(001)-oriented SnZnSc surface in No. 62, 12.3 Å thin film
functional: LDA
remark: doubtful: it includes the strain energy of another functional's geometry
surface energy: 1.38 J/m2

(010)-oriented Y₆N₅F surface in No. 12, 5.2 Å thin film
functional: SevenNet-0 (machine-learned potential)
surface energy: 2.39 J/m2